TlRh5S8 (space group C2/m, monoclinic) (temperature: 600, bands: hse06, doping: 19) was studied in Boltzmann transport with scattering in proportion to the density of states (r2SCAN's bands fitted to HSE06's, with spin-orbit coupling), where its S (n_e = 10¹⁹ cm⁻³, T = 600 K, τ⁻¹ ∝ DOS) equals -321 uV/K and its thermoelectric power for 10¹⁹ holes/cm³ at 600 K in the DOS scattering model equals 439 uV/K. ScGeSbTe4 (space group Pnma, orthorhombic) was studied in r2SCAN's bands fitted to HSE06's (with spin-orbit coupling), where its E_g of the adopted band structure in HSE06 with spin-orbit interaction equals 0.57 eV. Sb2O3 (space group Fd-3m) was studied in HSE06, where its calculated energy band gap equals 4.14 eV. As measured, it has a band gap of 4.2 eV (senarmontite). LiCuFeSnS4 (space group Pm, monoclinic) was studied in r²SCAN, where its B_0 equals 42 GPa. Within r2SCAN+U, Ni7O8 (space group Cmmm, orthorhombic) is found to have a crystallographic density D_x of 6.28 g/cm3 and a formation energy ΔE_cp relative to the most competing phases of 23 meV per atom. Within r²SCAN, Ga4OSe5 (space group P1, triclinic) is found to have a rigidity modulus of 21 GPa and a modulus of elasticity of 52 GPa. Within r²SCAN, Ba8Hf3Zr5O24 (space group Pm-3m, cubic) is found to have a static relative permittivity of 46.8. The (11-21) surface of Cu15Zn8GeS24 (space group P3m1) was studied in r²SCAN, where its surface energy γ equals 0.60 J m-2. TiVO3 (space group R-3, rhombohedral) (temperature: 300) was studied in r²SCAN, where its four-phonon (4ph) share of scattering among the phonons responsible for heat transport at 300 K from the Peierls–Boltzmann equation in r2SCAN equals 3.0 % and its Λ at κ_cum/κ_L = 0.5 (r2SCAN phonon BTE, 300 K) equals 56.9 nm. Within r²SCAN, Al2Ge2O7 (space group P-1, triclinic) is found to have a calculated E_g^dir of 4.18 eV. Within HSE06, on the structure from r2SCAN+U, NiNb2O6 (space group P42/mnm, tetragonal) is found to have a high-frequency dielectric constant of 5.49. Within revTPSS, MoFe5Al2 (space group R-3m, rhombohedral) (remark: the magnetic order is undecided) is found to have a site magnetic moment (max.) of 2.64 μB, a μ_0M of 0.50 T, a Fermi-level spin polarization magnitude of 87 % and an energy advantage of parallel spin alignment over the best alternative arrangement of 3 meV per magnetic atom. Hf3V (space group P63/mmc, hexagonal) was studied in GGA-PBEsol, where its formation energy per atom equals 0.18 eV atom⁻¹. Mg2HfIr2Ag (space group P-3m1, trigonal) was studied in r²SCAN, where its net magnetization equals 0.00 μ_B/atom. Within r²SCAN, Ir3In3Ge4 (space group Im-3m, cubic) is found to have a CIELAB a* − b* of 6.0. LiPtSb (space group P63/mmc, hexagonal) (spin-orbit: if heavy) was studied in Eliashberg theory (on r2SCAN's linear response, with PBEsol's spin-orbit correction), where its coherence length ξ of the defect-free superconductor from r2SCAN, with any correction for spin-orbit interaction equals 213 nm, its superconducting gap variation across the Fermi surface (r2SCAN, SOC-corrected where applicable) equals 80 % and its electron–phonon coupling constant times mean square phonon energy (r2SCAN, including any spin–orbit correction) equals 95 meV². Within GGA-PBEsol, Co3BeSi4 (space group I-4m2) is found to have a net magnetization of 0.00 μ_B/atom. La2Ge (space group I4/mmm) was studied in r²SCAN, where its crystallographic density D_x equals 6.37 g/cm3, its formation energy ΔE_cp relative to the most competing phases equals 40 meV per atom, its E_coh per atom equals 4.64 eV atom⁻¹ and its density of states at the Fermi energy equals 0.87 per eV per atom. Mn2PN3 (space group Cmc21, orthorhombic) was studied in r²SCAN, where its crystallographic density D_x equals 4.61 g/cm3 and its E_coh per atom equals 4.71 eV atom⁻¹. Within r²SCAN, KSr2Ca2Pt4Zn2P6 (space group P-3m1, trigonal) is found to have a mean atomic volume of 21.2 A^3/atom. Within r²SCAN, Sr3CaHgSi (space group P21/m, monoclinic) is found to have a formation energy per atom of -0.44 eV atom⁻¹. InSe (space group Pbca, orthorhombic) was studied in r2SCAN+rVV10, where its net magnetization equals 0.00 μ_B/atom. MgNi2O4 (space group P4122, tetragonal) was studied in r2SCAN+U, where its mean atomic volume equals 9.9 A^3/atom. Within r2SCAN+rVV10, CsSbTe4 (space group P-1, triclinic) is found to have a calculated E_g^dir of 0.64 eV. LiBO2 (space group C2/m, monoclinic) was studied in r²SCAN, where its rigidity modulus equals 31 GPa and its modulus of elasticity equals 77 GPa. LiTc6Ir (space group P-6m2, hexagonal) was studied in r²SCAN, where its mean atomic volume equals 13.8 A^3/atom. Within r²SCAN, the (110) surface of HgGaAlGeAs4 (space group Pc) is found to have a surface energy γ of 0.50 J m-2. The (11-23) surface of Zr7NbMo (space group R3) was studied in r²SCAN, where its surface energy γ equals 1.77 J m-2. Within r²SCAN, a (0001) slab of KLuO2 (space group R-3m, rhombohedral) is found to have a surface energy γ of 0.82 J m-2. Pb4Zr3TiO12 (space group I4mm) was studied in r²SCAN, where its crystallographic density D_x equals 7.85 g/cm3, its formation energy ΔE_cp relative to the most competing phases equals 40 meV per atom and its E_coh per atom equals 6.01 eV atom⁻¹. The (10-14) surface of HoBO3 (space group R-3c) was studied in r²SCAN (remark: 4f levels left out), where its valence band maximum below the vacuum level equals 6.22 eV. Mg2AsI6Br (space group P-3, trigonal) was studied in HSE06, where its mean atomic volume equals 44.4 A^3/atom.